| compound | space group | system | theory | remark | result |
|---|---|---|---|---|---|
| ordered Hf0.5Zr0.5S2 | C2/c | - | r2SCAN+rVV10 | - | heat of formation -1.88 eV atom⁻¹ |
| Hg2Cd2SeTe3 | Fmm2 | - | HSE06 | - | calculated minimum direct energy gap 0.641 eV |
| Sc2InAlN4 | R3m | - | PBEsol | doubtful | κ_l,avg (300 K) 8.555 W/m·K; lattice thermal conductivity κ_⊥ (normal to c) at 300 K 10.19 W/m·K; c-axis lattice thermal conductivity at 300 K 5.289 W/m·K; mean κ_lat of the monoisotopic crystal at T = 300 K 8.560 W/m·K |
| B2PAs | P-4m2 | under uniaxial strain of -2.4% in the [100] direction | HSE06 | - | calculated E_g 1.52 eV |
| Mg2CdHgS3Se | Pm | - | r2SCAN | - | heat of formation -1.07 eV atom⁻¹ |
| KCuCl2 | I-42d | -0.75% biaxial strain parallel to (001) | r2SCAN | - | E_strain 0.473 meV per atom; mean in-plane normal stress in the tension-positive convention -0.419 GPa |
| Mg3Lu | Fm-3m | - | SOGGA | without LO-TO splitting | highest phonon wavenumber at q = 0 (without LO–TO splitting) 246 1/cm |
| WC-type ZrTe | - | under biaxial strain of +2.4% in the (10-10) plane, other dimensions fixed | PET-OMat-S (machine-learned potential) | without LO-TO splitting | highest phonon wavenumber at q = 0 (without LO–TO splitting) 188 1/cm |